At the ωB97X-D3(BJ) level, the entrance-channel complex of the gas-phase Ta(CH$_{3}$)$_{3}$Cl$_{2}$ + CH$_{3}$SH → Ta(CH$_{3}$S)(CH$_{3}$)$_{3}$Cl + HCl protolysis (singlet spin state) shows a Ta-Cl bond length (bond that breaks during the reaction) of 2.35 angstrom, a Ta-Cl Mayer bond order (bond broken by the reaction) of 1.07, a H-S bond length (bond that breaks during the reaction) of 1.34 angstrom, a H-S Mayer bond order (bond broken by the reaction) of 0.95, a r(Ta–S) for the bond made in the reaction of 2.78 angstrom and a Mayer bond order of the Ta–S bond formed in the reaction of 0.40.